Simulation summary

Task: estimate the r²SCAN result for a Zn atom (bonded to 4 O; 3.61 Å from the defect) at an O vacancy holding one H (charge -1; as H on metal; the missing O was bonded to 1 In and 3 Zn; nearest metals In at 1.6 Å, In at 1.8 Å, Zn at 2.0 Å, Zn at 3.6 Å and In at 3.9 Å) in amorphous phase of InGaZnO4 (270 K/ps quench) (remark: not checked against measurements; a learned potential made the glass; metals trap two of the electrons, and in HSE06 such forms are almost never as stable as charge +1; includes a lasting rearrangement of the glass; without the cell's charged background, about 0.2 eV higher per unit of positive charge; with the core hole its sign may differ).
Answer: initial-state Zn 1s binding-energy shift (relative to its element's mean in the defect-free film) -0.39 eV and initial-state Zn 1s binding-energy shift (relative to the same atom without the defect) -0.34 eV

Q: What does optB88-vdW//rev-vdW-DF2 give for the decomposition of surface-bound MoO2Br2 to surface-bound MoOBr2 and O on Mo(110) with 10.7 coadsorbed H atoms per nm² (1.12 nm² cell) (remark: the same calculation in rev-vdW-DF2 missed its lab check on clean surfaces' barriers; it may split as it lands; the layer rearranges into a higher form than its reference, and a lower one may exist)?
A: The activation barrier from the adsorbed reactant is 0.45 eV.

Q: What does scalar-relativistic r2SCAN give for a neutral Zr atom interacting with a neutral Tc atom in vacuum (lowest electronic state found, positive if the Tc end is positive)?
A: The dipole moment (1.3 Å apart) is -2.29 D, the dipole moment (1.4 Å apart) is -1.99 D, the dipole moment (1.5 Å apart) is -1.63 D, the dipole moment (1.6 Å apart) is -1.34 D, the dipole moment (1.8 Å apart) is -0.97 D and the dipole moment (2 Å apart) is -1.28 D.

Q: What does HSE06 (partly with r2SCAN force constants) + T-matrix and Boltzmann transport give for Si(i) in zinc-blende GaP (charge +2, no free-carrier scattering) (remark: the same calculation in r2SCAN missed its lab check on dopants that give free carriers; the defect's scattering is probably a little low; from a small supercell, whose images affect the defect strongly)?
A: The lattice thermal conductivity at 300 K (1e17 defects/cm³) is 114 W/(m K), the lattice thermal conductivity at 300 K (1e18 defects/cm³) is 112 W/(m K), the lattice thermal conductivity at 300 K (1e19 defects/cm³) is 98.7 W/(m K), the lattice thermal conductivity at 300 K (1e20 defects/cm³) is 58.8 W/(m K) and the lattice thermal conductivity at 300 K (1e21 defects/cm³) is 26.6 W/(m K).

Q: What does rev-vdW-DF2 give for atomic I adsorbed on Si-terminated TaSi2(10-12) precovered with 6.5 I per nm² (1.53 nm² cell) (remark: the search may have missed a lower arrangement of the layer)?
A: The net Bader charge on the adsorbate is -0.28 e, the work function change on adsorption is -0.07 eV and the highest harmonic wavenumber of the adsorbate is 146 cm-1.

Q: What does B2GP-PLYP-D3(BJ)//ωB97X-D3(BJ) give for the gas-phase dissociative electron attachment e⁻ + CMe4 → CH2tBu + H⁻ (parent molecule: neopentane) (remark: not checked against measurements)?
A: The thermochemical threshold energy at 0 K is 3.75 eV.

Q: What does HSE06 (relaxed in HSE06) give for a substitutional fluorine impurity (F_O) in amorphous In-Ga-Zn-O of composition In:Ga:Zn = 2:1:1 (at an O site originally bonded to Ga at 1.83 Å, Ga at 1.88 Å, In at 2.12 Å, Fermi level at the conduction band minimum, against ½F2 and ½O2) (remark: a learned potential made the glass; not checked against measurements; one site in one model)?
A: The formation energy (charge +1) is -0.36 eV and the formation energy (charge -1) is 1.26 eV.

Q: What does GGA-PBEsol give for the band of the O-H stretch of hydrogen-bonded OH bonded to two Hf (one mode per cell) at the reacting site after the step O-H* + HfCl4 → O-HfCl3* + HCl on hydroxylated m-HfO2(-111) with 2.3 terminal and 2.3 bridging OH groups per nm² (1.3 nm² cell) (remark: the product may have lower forms)?
A: The mean length of the stretching bonds is 1.038 Å.

Q: What does r²SCAN give for SiO2 (P3_121) (α-quartz structure, in uniaxial strain normal to (0001), lateral lattice held)?
A: The distance between the Si-O neighbours that the load stretches most (at 42.8% tensile strain) is 1.843 Å.

Task: estimate the HSE06 result for Ga on In's site next to a vacancy of In in bixbyite In2O3 (Ia-3) (charge 0, spin 1/2, on the In site with 6 O at a mean 2.19 Å and the In site with 6 O at a mean 2.19 Å, about C1 symmetry, nucleus: In with 6 O at 2.09 to 2.49 Å, 2.49 Å from the atom with the most spin).
Answer: quadrupole coupling eQVzz/h of ¹¹⁵In 277 MHz, field-gradient asymmetry η 0.27, net spin on the atom (in its Voronoi cell) -0.001 electrons, net s spin on the atom (in its PAW sphere) -0.001 electrons, net p spin on the atom (in its PAW sphere) -0.001 electrons and net d spin on the atom (in its PAW sphere) 0.001 electrons

Task: estimate the r2SCAN+SOC + Boltzmann transport result for LiAg2Al (Fm-3m) (remark: the same calculation in r2SCAN missed its lab check).
Answer: phonon-limited resistivity at 295 K 4.81 μΩ cm, phonon-limited resistivity at 373 K 6.22 μΩ cm and phonon-limited resistivity at 673 K 11.5 μΩ cm

Q: What does scalar-relativistic MP2 give for a neutral H atom interacting with a neutral Zr atom in vacuum (lowest electronic state found, relative to the separate atoms) (remark: not checked against measurements)?
A: The interaction energy (0.25 Å apart) is 529.3 eV, the interaction energy (0.3 Å apart) is 366.1 eV, the interaction energy (0.35 Å apart) is 265.3 eV, the interaction energy (0.4 Å apart) is 196.7 eV, the interaction energy (0.45 Å apart) is 147.5 eV and the interaction energy (0.5 Å apart) is 111.4 eV.

Task: estimate the LAK on r2SCAN geometries result for an In atom (bonded to 5 O; 2.80 Å from the defect) at interstitial H (charge -1; as a hydroxyl; nearest metals In at 2.4 Å, In at 2.7 Å, In at 2.7 Å, In at 2.8 Å and In at 3.0 Å) in amorphous In-Ga oxide (In:Ga = 1:2) (remark: such values missed their lab check, which had only other elements; a learned potential made the glass; it may ionize in a larger cell; metals trap two of the electrons, and in HSE06 such forms are almost never as stable as charge +1; includes a lasting rearrangement of the glass).
Answer: quadrupole coupling C_Q of ¹¹⁵In -144 MHz

Task: estimate the r2SCAN-D4//ωB97X-D3(BJ) result for the gas-phase dissociation TMDSO → (CH3)2SiHOSi(CH3)2 + H (parent molecule: 1,1,3,3-tetramethyldisiloxane) (remark: not checked against measurements).
Answer: bond dissociation energy at 0 K 3.81 eV

Q: What does HSE06 on r2SCAN geometries give for a Ga atom (neighbours O at 1.83, 1.87, 1.89 and 1.96 Å; nearest metal Zn at 2.76 Å; 1.63 Å from the defect) at an O vacancy (charge +1; the missing O was bonded to 3 Ga; nearest metals Ga at 1.6 Å, Ga at 1.8 Å, Ga at 1.9 Å, Ga at 3.3 Å and Zn at 3.5 Å) in amorphous Ga-Zn oxide (Ga:Zn = 2:1) (remark: not checked against measurements; a learned potential made the glass; it may ionize in a larger cell; this method's Ga and In couplings were 30 to 70% too small in two measured radicals; the isotropic part lacks core polarization; this form is never the stable one in HSE06)?
A: The isotropic ⁶⁹Ga hyperfine coupling is 483 MHz, the principal ⁶⁹Ga hyperfine value (smallest in size) is 461 MHz, the principal ⁶⁹Ga hyperfine value (middle in size) is 464 MHz and the principal ⁶⁹Ga hyperfine value (largest in size) is 523 MHz.

Q: What does B2GP-PLYP-D3(BJ)//ωB97X-D3(BJ) give for gaseous ZnEtF (name: ethylfluorozinc) (remark: not checked against measurements; the ion is at best metastable; a dipole-bound anion wouldn't show in this basis)?
A: The adiabatic electron affinity is -0.04 eV.